DFT results

crystal; space group; functional; result
W4CoB; I422, No. 97; r2SCAN; "crystal density 16.88 g/cm³; formation energy ΔEcp relative to the most competing phases 152 meV/atom; cohesive energy (E_coh) 7.16 eV per atom; Fermi-level density of states 0.56 per eV per atom"
Mg4Au2P3; R-3m, No. 166; r2SCAN; "crystal density 5.22 g/cm³; formation energy ΔEcp relative to the most competing phases 296 meV/atom; cohesive energy (E_coh) 3.00 eV per atom; Fermi-level density of states 0.23 per eV per atom"
MnNbO4; I-4m2, No. 119; r2SCAN; volume 12 Å³/atom
Li10Be2O7; P1, No. 1; PBE; "crystal density 2.02 g/cm³; formation energy ΔEcp relative to the most competing phases 37 meV/atom; cohesive energy (E_coh) 4.38 eV per atom"
Heusler Ni2ZrAl; -; r2SCAN; enthalpy of formation -0.6 eV per atom
UCo2P2; I4/mmm; r2SCAN; enthalpy of formation -0.9 eV per atom
SrNi2F6; I-42m, No. 121; r2SCAN; volume 13 Å³/atom
Lu5YCr2O12; P1, No. 1; r²SCAN+U; volume 13 Å³/atom